[r2SCAN+rVV10] Ba2Bi3 in Immm: (ρλ)_max (worst transport axis) = 188 ×10⁻¹⁶ Ω m²
[r2SCAN+rVV10] MnH2Te2 in C2/m: first-neighbor distance r(H–H) = 0.75 Å, distance between the nearest manganese and tellurium atoms = 2.70 Å
[DFT-r2SCAN] orthorhombic bismuth titanate in Aea2: average electron effective mass = 1.70 mₑ
[DFT-r2SCAN] SrCe2PN5 in I4/mcm: elastic constant C11 = 261 GPa, elastic constant C12 = 88.4 GPa, elastic constant C13 = 104 GPa, elastic constant C33 = 308 GPa, elastic constant C44 = 104 GPa, elastic constant C66 = 57.9 GPa